Simulation summary

- monoclinic HfO2 (P21/c), Ba on Hf's site next to Nb on Hf's site: DFT-r2SCAN (remark: the host may rearrange around Ba_Hf–Nb_Hf(+2); a lower state of Ba_Hf–Nb_Hf(+2) may be missing; the host may rearrange around Ba_Hf(+1); a lower state of Ba_Hf(+1) may be missing) binding energy E_b (positive = bound) for Ba_Hf• + Nb_Hf• -> (Ba_Hf–Nb_Hf)•• 0.13 eV
- C6H3N2SBr (P-1), substitutional O impurity at the N site, site 2i at 0.31 0.73 0.94: r²SCAN+rVV10 with HSE06 band edges (remark: further charges may be stable) number of unpaired electrons in the +1 charge state 0.00, number of unpaired electrons in the 0 charge state 1
- GaAl3N4 (Pmn21), (100) surface, ending in GaAlN2 over Al2N2, from the bulk band edges: DFT-r2SCAN electron affinity χ 2.09 eV
- SrMgSi2 (Pnma), (100) surface, ending in Mg (out of SrMg) over Si: DFT-r2SCAN vacuum work function 3.79 eV
- CdZnTe2 (P-4m2): r²SCAN+rVV10 V/N 31.2 A^3/atom
- 2H-WSe2, substitutional Ge impurity at the Se site: r²SCAN+rVV10 with HSE06 band edges E_ZPL (electron capture, initial charge 0) 1.03 eV, d_FC (electron capture, initial charge state 0) 0.32 eV, mean phonon energy E_ph for capture of an electron by the 0 charge state 21 meV, lower-bound estimate of the Huang–Rhys parameter S for electron trapping in charge state 0 15.1, classical electron capture barrier ΔE_b (initial charge 0) 0.40 eV, luminescence band maximum for radiative capture of an electron by the defect with charge 0 0.71 eV
- GaAlN2 (Pmc2_1), neutral vacancy on the N sublattice, site 2a at 0 0.17 0.39, N-rich: DFT-r2SCAN defect formation enthalpy ΔH_f 5.21 eV
- clinopyroxene CaZnGe2O6 (C2/c), Li on Ca's site, in the growth that favours it most: r²SCAN with HSE06 band edges (remark: further charges may be stable) E_form (E_F at midgap) 0.96 eV
- C (Fd-3m), substitutional Pd atom, in the growth that favours it most: r²SCAN with HSE06 band edges E_form (E_F at midgap) 12.25 eV
- LaY0.25In0.75O3 (Pnma), chemically disordered alloy: DFT-r2SCAN heat of mixing 3.5 meV atom⁻¹, symmetric Margules parameter W 0.092 eV per shared site, calculated density 6.82 g/cm3, departure of the cell volume from Vegard's law (positive if larger) 0.0 %
- La6MnGe2S14 (P3), neutral La vacancy, site 3d at 0.36 0.23 0.51, La-rich: DFT-r2SCAN defect formation energy without geometry optimisation 9.53 eV, variation of the total magnetic moment 1 μB
- LaPdSbO6 (P312), substitutional W impurity at the Sb site: r²SCAN with HSE06 band edges zero-phonon line for hole capture in charge state 0 2.54 eV, d_FC (hole capture, initial charge state 0) 1.23 eV, average phonon energy ⟨ħω⟩ for hole trapping at a defect of charge 0 46 meV, Huang–Rhys factor (lower bound) for hole capture in the 0 charge state 26.9, classical barrier for nonradiative hole capture in charge state 0 0.35 eV, emission maximum assuming radiative hole capture by a center of charge 0 1.31 eV
- BaIr (R-3m): r²SCAN+rVV10 theoretical electronic band gap of a single layer 0.00 eV
- Zr5Pb3S (P63/mcm), (0001) surface, ending in Zr3Pb3 over Zr2S: DFT-r2SCAN vacuum work function 3.80 eV
- CaAlO(BO3) (Ccc2), substitutional Si impurity at the B site, in the growth that favours it most: r²SCAN with HSE06 band edges (remark: further charges may be stable) formation energy in the +1 charge state with the Fermi level at the valence band maximum -2.65 eV, formation energy in the 0 charge state with the Fermi level at the valence band maximum 2.33 eV, formation energy in the -1 charge state with the Fermi level at the valence band maximum 7.31 eV
- Sb2S6O21 (P-1), vacancy on the O sublattice, site 2i at 0.38 0.09 0.09: r²SCAN+rVV10 with HSE06 band edges (remark: further charges may be stable) (2+/0) CTL above the VBM 1.78 eV, (2+/0) CTL below the CBM 4.20 eV
- orthorhombic Cu2CdGeSe4, vacancy on the Cd sublattice: r²SCAN with HSE06 band edges (remark: further charges may be stable) number of unpaired electrons in the -1 charge state 1, number of unpaired electrons in the -2 charge state 0.00
- Y6FeSi2S14 (P3), (10-10) facet, S-terminated, with S and Y beneath, from the bulk band edges: DFT-HSE06 ionization potential (IP) 6.28 eV
- La4MnOS6 (P6_3mc), (11-20) facet, S-terminated, with LaS and La2MnOS2 beneath: DFT-r2SCAN sphere-integrated magnetic moment of the topmost manganese atoms 4.14 μB
- MgGeTeO6 (P-31c), F on O's site: r²SCAN with HSE06 band edges spectral width of the emission at T = 300 K (h⁺ capture, initial q = 0) 0.81 eV
- hafnon (HfSiO4), P–Ti defect pair (P_Si–Ti_Hf): DFT-HSE06 (remark: shallow levels aren't counted) q_max (most positive stable charge) 1 e
- Mg2HgCdS4 (I-42m), (110) facet, Mg2S2-terminated, with HgCdS2 beneath, from the bulk band edges: DFT-HSE06 ionization potential (IP) 6.57 eV
- wurtzite InSb, substitutional Mg impurity at the In site: DFT-HSE06 (0/1-) CTL above the VBM 0.03 eV, (0/1-) CTL below the CBM 0.34 eV [experimental value: InSb (F-43m): defect level above the valence band 0.0099 eV (for Mg, acceptor)]
- La3GaO6 (Cmc2_1), substitutional Cl impurity at the O site, site 4a at 0 0.45 0.7, in the growth that favours it most: r²SCAN with HSE06 band edges E_form (E_F at midgap) 1.02 eV